We ran r2SCAN on cubic Fe₃Si (Fm3̄m) and found that its electrons per atom (filled shells, Fe 3d) is 6.9, its band centre from the Fermi level (filled shells, Fe 3d) is -2.51 eV, its electrons per atom (filled shells, Si 3p) is 3.2 and its band centre from the Fermi level (filled shells, Si 3p) is -4.75 eV.
When KH2SI (Pmma) is calculated with r2SCAN+rVV10, the electrons per atom (filled shells, K 3p) is 6.0, the band centre from the valence band top (filled shells, K 3p) is -12.33 eV, the electrons per atom (filled shells, H 1s) is 0.6, the band centre from the valence band top (filled shells, H 1s) is -5.04 eV, the electrons per atom (filled shells, S 3p) is 4.5 and the electrons per atom (filled shells, I 5p) is 5.7.
We ran r2SCAN on orthorhombic SrSi₆N₈ (Imm2) and found that its electrons per atom (filled shells, Si 3p) is 1.3, its band centre from the valence band top (filled shells, Si 3p) is -4.82 eV, its electrons per atom (filled shells, N 2p) is 4.6 and its band centre from the valence band top (filled shells, N 2p) is -3.67 eV.
When rhombohedral Sc₃IrO (R3̄c) is calculated with r2SCAN, the electrons per atom (filled shells, Sc 3d) is 1.8, the band centre from the Fermi level (filled shells, Sc 3d) is -2.26 eV, the electrons per atom (filled shells, Ir 5d) is 8.1, the band centre from the Fermi level (filled shells, Ir 5d) is -2.63 eV, the electrons per atom (filled shells, O 2p) is 5.0 and the band centre from the Fermi level (filled shells, O 2p) is -6.69 eV.
We ran r2SCAN on cubic HfTiIrCu (F4̄3m) and found that its electrons per atom (filled shells, Hf 5d) is 3.1, its band centre from the Fermi level (filled shells, Hf 5d) is -3.13 eV, its electrons per atom (filled shells, Ti 3d) is 2.8, its band centre from the Fermi level (filled shells, Ti 3d) is -2.24 eV, its electrons per atom (filled shells, Ir 5d) is 7.9 and its band centre from the Fermi level (filled shells, Ir 5d) is -3.73 eV.
When monoclinic Al₄GeO₈ (C2/m) is calculated with r2SCAN, the electrons per atom (filled shells, Al 3p) is 0.7, the band centre from the valence band top (filled shells, Al 3p) is -4.03 eV, the electrons per atom (filled shells, Ge 4s) is 0.6, the band centre from the valence band top (filled shells, Ge 4s) is -7.86 eV, the electrons per atom (filled shells, Ge 4p) is 1.0 and the band centre from the valence band top (filled shells, Ge 4p) is -4.69 eV.
When rhombohedral VWCrRh₉ (R3m) is calculated with r2SCAN, the electrons per atom (filled shells, V 3d) is 3.7, the band centre from the Fermi level (filled shells, V 3d) is -2.35 eV, the electrons per atom (filled shells, W 5d) is 4.7, the band centre from the Fermi level (filled shells, W 5d) is -3.52 eV, the electrons per atom (filled shells, Cr 3d) is 4.9 and the band centre from the Fermi level (filled shells, Cr 3d) is -2.22 eV.
We ran r2SCAN+rVV10 on monoclinic PbIn₂I₈ (C2/m) and found that its electrons per atom (filled shells, I 5p) is 5.2 and its band centre from the valence band top (filled shells, I 5p) is -1.41 eV.
When orthorhombic Ti₆GaSb (Amm2) is calculated with r2SCAN, the electrons per atom (filled shells, Sb 5s) is 1.5, the band centre from the Fermi level (filled shells, Sb 5s) is -10.73 eV, the electrons per atom (filled shells, Sb 5p) is 3.8 and the band centre from the Fermi level (filled shells, Sb 5p) is -4.11 eV.
We ran r2SCAN on cubic HfFe₄Zn (F4̄3m) and found that its electrons per atom (filled shells, Hf 5d) is 3.4, its band centre from the Fermi level (filled shells, Hf 5d) is -2.47 eV, its electrons per atom (filled shells, Fe 3d) is 6.8, its band centre from the Fermi level (filled shells, Fe 3d) is -2.42 eV, its electrons per atom (filled shells, Zn 3d) is 9.9 and its band centre from the Fermi level (filled shells, Zn 3d) is -7.26 eV.
We ran r2SCAN on monoclinic Y₄RhSnGe₄ (C2/m) and found that its electrons per atom (filled shells, Y 4d) is 2.1, its band centre from the Fermi level (filled shells, Y 4d) is -2.54 eV, its electrons per atom (filled shells, Rh 4d) is 8.4, its band centre from the Fermi level (filled shells, Rh 4d) is -2.83 eV, its electrons per atom (filled shells, Sn 5s) is 1.4 and its band centre from the Fermi level (filled shells, Sn 5s) is -7.41 eV.
When ScNiC (P42/mmc) is calculated with r2SCAN, the electrons per atom (filled shells, Sc 3d) is 1.8, the band centre from the Fermi level (filled shells, Sc 3d) is -2.72 eV, the electrons per atom (filled shells, Ni 3d) is 8.6, the band centre from the Fermi level (filled shells, Ni 3d) is -2.49 eV, the electrons per atom (filled shells, C 2p) is 3.6 and the band centre from the Fermi level (filled shells, C 2p) is -3.75 eV.
We ran r2SCAN on tetragonal SrAgSeF (P4/nmm) and found that its electrons per atom (filled shells, Ag 4d) is 9.9, its band centre from the valence band top (filled shells, Ag 4d) is -3.60 eV, its electrons per atom (filled shells, Se 4p) is 5.1, its band centre from the valence band top (filled shells, Se 4p) is -2.19 eV, its electrons per atom (filled shells, F 2p) is 5.8 and its band centre from the valence band top (filled shells, F 2p) is -5.28 eV.
When monoclinic Li₄MgCo₃O₈ (C2/m) is calculated with r2SCAN+U, the electrons per atom (filled shells, Co 3d) is 7.1, the band centre from the valence band top (filled shells, Co 3d) is -2.78 eV, the electrons per atom (filled shells, O 2p) is 5.1 and the band centre from the valence band top (filled shells, O 2p) is -3.20 eV.
When monoclinic LiAcO(TeO₃) (P2₁/m) is calculated with r2SCAN, the electrons per atom (filled shells, Ac 6d) is 1.1, the band centre from the valence band top (filled shells, Ac 6d) is -2.76 eV, the electrons per atom (filled shells, Ac 5f) is 0.4, the band centre from the valence band top (filled shells, Ac 5f) is -2.42 eV, the electrons per atom (filled shells, Te 5s) is 1.3 and the band centre from the valence band top (filled shells, Te 5s) is -8.35 eV.
When brownmillerite Ca₂MnAlO₅ is calculated with r2SCAN+U, the electrons per atom (filled shells, Mn 3d) is 4.9, the band centre from the Fermi level (filled shells, Mn 3d) is -4.07 eV, the electrons per atom (filled shells, Al 3p) is 0.7, the band centre from the Fermi level (filled shells, Al 3p) is -4.70 eV, the electrons per atom (filled shells, O 2p) is 5.3 and the band centre from the Fermi level (filled shells, O 2p) is -3.68 eV.
When Rb2KHg2Cl7 (I4/mmm) is calculated with r2SCAN+rVV10, the electrons per atom (filled shells, Rb 4p) is 6.0, the band centre from the valence band top (filled shells, Rb 4p) is -9.61 eV, the electrons per atom (filled shells, K 3p) is 6.0, the band centre from the valence band top (filled shells, K 3p) is -12.54 eV, the electrons per atom (filled shells, Hg 5d) is 10 and the band centre from the valence band top (filled shells, Hg 5d) is -5.73 eV.
We ran r2SCAN+rVV10 on C3H5N9O3 (P21) and found that its electrons per atom (filled shells, N 2p) is 3.0 and its band centre from the valence band top (filled shells, N 2p) is -3.83 eV.
When Y4PdTeSe2 (P2/m) is calculated with r2SCAN+rVV10, the electrons per atom (filled shells, Y 4d) is 2.1, the band centre from the Fermi level (filled shells, Y 4d) is -2.96 eV, the electrons per atom (filled shells, Pd 4d) is 9.3, the band centre from the Fermi level (filled shells, Pd 4d) is -3.42 eV, the electrons per atom (filled shells, Te 5s) is 1.6 and the band centre from the Fermi level (filled shells, Te 5s) is -12.71 eV.
When monoclinic C₇H₄N₄S (P2₁/c) is calculated with r2SCAN+rVV10, the electrons per atom (filled shells, S 3p) is 3.7 and the band centre from the valence band top (filled shells, S 3p) is -3.31 eV.
We ran r2SCAN on tetragonal Zr₂Co₂Ir₂ZnAl (P4̄m2) and found that its electrons per atom (filled shells, Zn 3d) is 10, its band centre from the Fermi level (filled shells, Zn 3d) is -6.92 eV, its electrons per atom (filled shells, Al 3p) is 2.4 and its band centre from the Fermi level (filled shells, Al 3p) is -3.46 eV.
We ran r2SCAN+rVV10 on C10H6Cl6CoN2 (P-4b2) and found that its electrons per atom (filled shells, H 1s) is 0.7, its band centre from the valence band top (filled shells, H 1s) is -6.83 eV, its electrons per atom (filled shells, Cl 3p) is 5.2 and its band centre from the valence band top (filled shells, Cl 3p) is -3.31 eV.
When phosphammite ((NH₄)₂HPO₄) is calculated with r2SCAN+rVV10, the electrons per atom (filled shells, N 2p) is 4.3, the band centre from the valence band top (filled shells, N 2p) is -6.56 eV, the electrons per atom (filled shells, H 1s) is 0.4, the band centre from the valence band top (filled shells, H 1s) is -6.86 eV, the electrons per atom (filled shells, P 3p) is 1.1 and the band centre from the valence band top (filled shells, P 3p) is -4.54 eV.
We ran r2SCAN on monoclinic TlPt(SO₄)₂ (C2/m) and found that its electrons per atom (filled shells, S 3p) is 1.2, its band centre from the valence band top (filled shells, S 3p) is -7.14 eV, its electrons per atom (filled shells, O 2p) is 4.8 and its band centre from the valence band top (filled shells, O 2p) is -4.07 eV.